DFT results

tetragonal GaCo4Mg3 (space group P4/mmm)
functional: DFT-LDA
remark: doubtful: it includes the strain energy of another functional's geometry
E_f: 0.04 eV/atom

MgCoPt2B (space group P4/mmm)
functional: RPA@r²SCAN
E_f: -0.34 eV/atom